1. ordered HgSe0.4Te0.6 in I-4m2: PBEsol elastic constant C44 19.06 GPa, Poisson's ratio (Hill average) 0.366, longitudinal speed of sound in a polycrystal 2.830 km/s, transverse speed of sound in a polycrystal 1.300 km/s, elastic Debye temperature 136.9 K
2. NiNb4Zr4 in I4/mmm: PET-OMat-S (machine-learned potential) elastic constant C44 6.00 GPa, highest zone-centre vibration of the computed cell 191.2 cm⁻¹, Poisson's ratio (Hill average) 0.462, longitudinal speed of sound in a polycrystal 4.117 km/s, transverse speed of sound in a polycrystal 1.094 km/s, elastic Debye temperature 138.6 K
3. ordered In0.2Ga0.8As in I-4m2: PBEsol elastic constant C44 48.51 GPa, Poisson's ratio (Hill average) 0.256, Vickers hardness (empirical estimate) 5.810 GPa, longitudinal speed of sound in a polycrystal 4.666 km/s, transverse speed of sound in a polycrystal 2.674 km/s, elastic Debye temperature 307.9 K
4. AlRuZr4C2 in P-6m2: PET-OMat-S (machine-learned potential) elastic constant C44 50.24 GPa, Poisson's ratio (Hill average) 0.294, longitudinal speed of sound in a polycrystal 5.854 km/s, transverse speed of sound in a polycrystal 3.164 km/s, elastic Debye temperature 412.4 K
5. VNb4Ge3 in I4/mcm: PET-MAD-S 1.6 (machine-learned potential) elastic constant C44 75.98 GPa, Poisson's ratio (Hill average) 0.266, longitudinal speed of sound in a polycrystal 6.009 km/s, transverse speed of sound in a polycrystal 3.392 km/s, elastic Debye temperature 445.4 K
6. melilite-type CdSr2Ge2OS6: r²SCAN elastic constant C44 14.71 GPa, Poisson's ratio (Hill average) 0.315, longitudinal speed of sound in a polycrystal 4.379 km/s, transverse speed of sound in a polycrystal 2.276 km/s, elastic Debye temperature 261.8 K
7. RhAg2Zn3 in P4/mmm: PET-OMAD-S (machine-learned potential) elastic constant C44 67.61 GPa, Poisson's ratio (Hill average) 0.346, longitudinal speed of sound in a polycrystal 4.240 km/s, transverse speed of sound in a polycrystal 2.058 km/s, elastic Debye temperature 282.5 K
8. MgCu2GeSe4 in I-42m: PET-OMat-S (machine-learned potential) elastic constant C44 31.82 GPa, Poisson's ratio (Hill average) 0.317, longitudinal speed of sound in a polycrystal 4.248 km/s, transverse speed of sound in a polycrystal 2.199 km/s, elastic Debye temperature 256.7 K
9. SnAgFrCl6 in P312: HSE06 elastic constant C44 4.86 GPa, Poisson's ratio (Hill average) 0.359, longitudinal speed of sound in a polycrystal 2.271 km/s, transverse speed of sound in a polycrystal 1.064 km/s, elastic Debye temperature 107.7 K
10. ZnCuPdCa in R3m: PET-OMat-S (machine-learned potential) elastic constant C44 14.60 GPa, Poisson's ratio (Hill average) 0.288, longitudinal speed of sound in a polycrystal 3.650 km/s, transverse speed of sound in a polycrystal 1.992 km/s, elastic Debye temperature 243.7 K
11. Nb4GaC2P in P-6m2: PET-OMAD-S (machine-learned potential) elastic constant C44 147.8 GPa, Poisson's ratio (Hill average) 0.258, longitudinal speed of sound in a polycrystal 6.620 km/s, transverse speed of sound in a polycrystal 3.780 km/s, elastic Debye temperature 521.0 K
12. CoFeLaB2 in I-4m2: r²SCAN elastic constant C44 47.66 GPa, Poisson's ratio (Hill average) 0.269, longitudinal speed of sound in a polycrystal 5.950 km/s, transverse speed of sound in a polycrystal 3.344 km/s, elastic Debye temperature 466.5 K
13. Ag2CuY3 in P4/mmm: PET-OMAD-S (machine-learned potential) elastic constant C44 36.00 GPa, Poisson's ratio (Hill average) 0.315, longitudinal speed of sound in a polycrystal 3.976 km/s, transverse speed of sound in a polycrystal 2.065 km/s, elastic Debye temperature 245.6 K
14. Ni5Mo in P-62m: EAM (force field) elastic constant C44 35.98 GPa, Poisson's ratio (Hill average) 0.355, longitudinal speed of sound in a polycrystal 4.819 km/s, transverse speed of sound in a polycrystal 2.287 km/s, elastic Debye temperature 338.2 K
15. NaAlSnPbO6 in R3: PBEsol elastic constant C44 67.82 GPa, highest zone-centre vibration of the computed cell 657.4 cm⁻¹, energy of mixing from NaAlPb2O6 and NaAlSn2O6 in the R3 structure -7.260 meV/atom, Poisson's ratio (Hill average) 0.271, longitudinal speed of sound in a polycrystal 5.811 km/s, transverse speed of sound in a polycrystal 3.257 km/s
16. Al6Cu7 in R-3m: PET-OMat-S (machine-learned potential) elastic constant C44 15.45 GPa, Poisson's ratio (Hill average) 0.381, longitudinal speed of sound in a polycrystal 5.187 km/s, transverse speed of sound in a polycrystal 2.274 km/s, elastic Debye temperature 320.1 K
17. B7N5P2 in R3m: MACE-MPA-0 (machine-learned potential) elastic constant C44 179.6 GPa, Poisson's ratio (Hill average) 0.260, Vickers hardness (empirical estimate) 26.01 GPa
18. WVNb2C3 in R3m: PET-MAD-S 1.6 (machine-learned potential) elastic constant C44 50.58 GPa, Poisson's ratio (Hill average) 0.339, longitudinal speed of sound in a polycrystal 6.120 km/s, transverse speed of sound in a polycrystal 3.022 km/s, elastic Debye temperature 445.6 K
19. SrRuZnP in P4/nmm: PET-OMat-S (machine-learned potential) elastic constant C44 2.09 GPa, Poisson's ratio (Hill average) 0.359
20. tetragonal scheelite VBiO4 in I4_1/a: MACE-MPA-0+D3(BJ) (machine-learned potential) elastic constant C44 48.32 GPa, Poisson's ratio (Hill average) 0.338, longitudinal speed of sound in a polycrystal 5.384 km/s, transverse speed of sound in a polycrystal 2.661 km/s, elastic Debye temperature 379.6 K
21. rutile HfO2 in P4_2/mnm: PBE0 elastic constant C44 110.5 GPa, Poisson's ratio (Hill average) 0.291 [experimental value: HfO2 (phase not stated): Poisson's ratio = 0.2]
22. Au3Pt2Ba in P6/mmm: r²SCAN elastic constant C44 53.10 GPa, Poisson's ratio (Hill average) 0.340, longitudinal speed of sound in a polycrystal 3.458 km/s, transverse speed of sound in a polycrystal 1.701 km/s, elastic Debye temperature 206.2 K
23. Ag2Sc2C in R-3m: PET-OMAD-S (machine-learned potential) elastic constant C44 34.13 GPa, Poisson's ratio (Hill average) 0.320, longitudinal speed of sound in a polycrystal 4.511 km/s, transverse speed of sound in a polycrystal 2.322 km/s, elastic Debye temperature 302.7 K
24. Hg2Zn2S3Te in P3m1: MACE-MPA-0 (machine-learned potential) elastic constant C44 12.22 GPa, Poisson's ratio (Hill average) 0.353, longitudinal speed of sound in a polycrystal 3.244 km/s, transverse speed of sound in a polycrystal 1.544 km/s, elastic Debye temperature 175.6 K
25. TaTi3C2N2 in R-3m: SevenNet-l3i5 (machine-learned potential) elastic constant C44 178.0 GPa, Poisson's ratio (Hill average) 0.278, longitudinal speed of sound in a polycrystal 8.286 km/s, transverse speed of sound in a polycrystal 4.597 km/s, elastic Debye temperature 703.3 K
26. Al3ZnMg3 in P6_3/m: PET-MAD-S 1.6 (machine-learned potential) elastic constant C44 19.86 GPa, Poisson's ratio (Hill average) 0.361, longitudinal speed of sound in a polycrystal 5.112 km/s, transverse speed of sound in a polycrystal 2.386 km/s, elastic Debye temperature 305.4 K
27. Sr2AsBr in I4_1/amd: SevenNet-0 (machine-learned potential) elastic constant C44 11.43 GPa, highest zone-centre vibration of the computed cell 164.9 cm⁻¹, Poisson's ratio (Hill average) 0.325, longitudinal speed of sound in a polycrystal 3.812 km/s, transverse speed of sound in a polycrystal 1.942 km/s, elastic Debye temperature 201.9 K
28. Ni2PdPt2Fe5 in P4/mmm: PET-OMat-S (machine-learned potential) elastic constant C44 117.3 GPa, Poisson's ratio (Hill average) 0.278, longitudinal speed of sound in a polycrystal 5.103 km/s, transverse speed of sound in a polycrystal 2.831 km/s, elastic Debye temperature 402.4 K
29. Al3PdZr2 in P6_3/mmc: PET-OMat-S (machine-learned potential) elastic constant C44 75.56 GPa, Poisson's ratio (Hill average) 0.240, longitudinal speed of sound in a polycrystal 6.110 km/s, transverse speed of sound in a polycrystal 3.574 km/s, elastic Debye temperature 454.6 K
30. RuLaMg in P-62m: MACE-MPA-0 (machine-learned potential) elastic constant C44 34.79 GPa, Poisson's ratio (Hill average) 0.388, longitudinal speed of sound in a polycrystal 3.843 km/s, transverse speed of sound in a polycrystal 1.643 km/s, elastic Debye temperature 196.7 K
31. NiGeO3 in R-3: PBEsol elastic constant C44 89.20 GPa, largest spin moment on one atom 1.568 μB, Poisson's ratio (Hill average) 0.301, longitudinal speed of sound in a polycrystal 7.362 km/s, transverse speed of sound in a polycrystal 3.924 km/s, elastic Debye temperature 615.0 K
32. Sr3Al2O6 in I4/mmm: MACE-MPA-0 (machine-learned potential) elastic constant C44 69.64 GPa, Poisson's ratio (Hill average) 0.255, longitudinal speed of sound in a polycrystal 6.735 km/s, transverse speed of sound in a polycrystal 3.861 km/s, elastic Debye temperature 539.7 K